| crystal | functional | remark | ΔE_rxn (species adsorbed separately) [eV] |
|---|---|---|---|
| SiF2(a) → SiF(a) + F(a) on the Mo(110) facet | r2SCAN+rVV10//rev-vdW-DF2 | not checked against measurements | -0.56 |